| crystal | method | result |
|---|---|---|
| LaB6(111) grown on YOF(0001) | r2SCAN+rVV10 | shortest distance across 2.54 Å; interface dipole 0.75 eV |
| AlAs0.875Sb0.125/Ge on GaAs(110) | HSE06 + SOC | hole barrier from the first layer into the second -0.952 eV; calculated first layer's gap 1.599 eV; calculated second layer's gap 0.711 eV |